Calculated properties

| crystal | symmetry | case | functional | remark | defect formation energy at the valence band maximum (q = +3) [eV] |
|---|---|---|---|---|---|
| 4H-silicon carbide | P63mc, hexagonal | Bi dopant on a C site (Bi_C), substitutional 2b site bonded to 4 Si, mean bond length at the site 1.88 Å, chemical-potential limit that minimises the formation energy, μ_Bi − μ_Bi(elemental) = 0 eV, μ_C − μ_C(elemental) = -0.59 eV | r2SCAN with HSE06 band edges | not converged with the cell's size; the defect may not keep this charge in a larger cell; an unsure finite-size correction; not checked against measurements | 6.43 |